DFT results

Within PBEsol+DMFT, tetragonal V-Au compound VAu [No. 129] (at 4 GPa) is found to have a largest persistent d-electron local moment in the paramagnet of 0.710 μB, an instantaneous d-shell moment (maximum over sites) of 2.046 μB and a mass enhancement m*/m of 1.714.